amorphous Al2O3 with 7.2 OH per nm², intact adsorbed (2,4-dimethylpentadienyl)(ethylcyclopentadienyl)ruthenium, coverage 0.90 per nm² / r²SCAN on r²SCAN+rVV10 geometries (remark: one small patch, and a learned potential made the glass; the surface is metastable, as it has a lower form) / change in vacuum level on adsorption (after minus before): -0.48 eV
bare monoclinic HfO2(-111), adsorbed product of the step ZrCp(NMe2)3 → Zr(C5H5)(NMe2)2* + NMe2*, coverage 0.76 per nm² / r²SCAN on r²SCAN+rVV10 geometries (remark: the product may have lower forms) / change in vacuum level on adsorption (after minus before): -0.93 eV